{"compound": "La4Cu3Au", "space_group": "Pmm2", "method": "DFT-r2SCAN", "formation enthalpy [eV per atom]": -0.33}
{"compound": "Ti₂Ag", "space_group": "I4/mmm", "method": "DFT-r2SCAN", "imaginary part of the interband dielectric function at 0.5 eV": 21, "imaginary part of the interband dielectric function at 0.75 eV": 39, "imaginary part of the interband dielectric function at 1 eV": 34, "imaginary part of the interband dielectric function at 1.25 eV": 31, "imaginary part of the interband dielectric function at 1.5 eV": 33, "imaginary part of the interband dielectric function at 2 eV": 28}
{"compound": "TaCrRh₆", "space_group": "P4/mmm", "method": "DFT-r2SCAN", "modulus of rigidity [GPa]": 150, "E-modulus [GPa]": 378, "Poisson ratio": 0.26, "volumetric mass density [g cm⁻³]": 12.6, "bulk modulus of elasticity [GPa]": 258, "universal anisotropy index (5G_V/GR + KV/KR − 6)": 0.39}
{"compound": "Co₃Pd", "space_group": "I4/mmm", "method": "DFT-r2SCAN", "3d-projected electron count per Co site in the occupied bands": 7.7, "centre of gravity of the occupied Co 3d states with respect to the Fermi energy [eV]": -2.84, "4d-projected electron count per Pd site in the occupied bands": 9.3, "centre of gravity of the occupied Pd 4d states with respect to the Fermi energy [eV]": -3.86}
{"compound": "Ba5AlAt5", "space_group": "C2/m", "method": "r2SCAN+rVV10", "resistivity × MFP, worst axis [×10⁻¹⁶ Ω m²]": 449}
{"compound": "Bi₂CoO₆", "space_group": "P4₂/mnm", "method": "r2SCAN+U", "absolute value of the spin moment μS at the Co site (SOC included) [μ_B]": 2.60}
{"compound": "ZrFeRh₄Zn₂", "space_group": "P4/mmm", "method": "DFT-r2SCAN", "EFG tensor eigenvalue Vzz for Zr [×10²¹ V/m²]": 0.52, "asymmetry parameter of the electric field gradient at Zr": 0.00, "magnitude of the Zr quadrupole coupling constant [MHz]": 2.23, "highest pure quadrupole resonance frequency of zirconium [MHz]": 0.668, "EFG tensor eigenvalue Vzz for Fe [×10²¹ V/m²]": -0.08, "asymmetry parameter of the electric field gradient at Fe": 0.00}
{"compound": "CrIrTe4", "space_group": "C2/m", "method": "r2SCAN+rVV10", "N(EF) [per eV per atom]": 0.52}